Computed values

| crystal | symmetry | system | functional | remark | result |
|---|---|---|---|---|---|
| Ir-Cu-Au-Zn compound Ir4CuAuZn6 | C2/m | C2/m order | r²SCAN+SOC | doubtful | density of states within about 0.4 eV of the Fermi level 0.246 states/eV per atom |
| manganese phosphide (Mn4P3) | C2/m | - | r2SCAN | - | density of states within about 0.4 eV of the Fermi level 0.523 states/eV per atom; spin polarisation near the Fermi level -18.35 %; largest spin moment on one atom 3.330 μB |
| WMo15 | Pm-3m | - | r²SCAN+SOC | - | density of states within about 0.4 eV of the Fermi level 0.609 states/eV per atom |
| niobium molybdenum telluride (NbMoTe4) | P-3m1 | - | HSE06 | - | density of states within about 0.4 eV of the Fermi level 0.342 states/eV per atom |
| VSSe | Cm | spins alternating (010) planes | MS0 | - | density of states within about 0.4 eV of the Fermi level 0.385 states/eV per atom; largest spin moment on one atom 0.591 μB |
| In2Al6N4Sb3As | Cm | - | HSE06 | - | density of states within about 0.4 eV of the Fermi level 0.077 states/eV per atom |
| Pu-Al compound PuAl3 | R-3m | +3.6% uniaxial strain along [11-20] | LDA | not the ground state | density of states within about 0.4 eV of the Fermi level 1.728 states/eV per atom; spin polarisation near the Fermi level 72.13 %; largest spin moment on one atom 4.776 μB |
| NbPt4Se8Te2 | P3m1 | - | optPBE-vdW | - | density of states within about 0.4 eV of the Fermi level 0.356 states/eV per atom |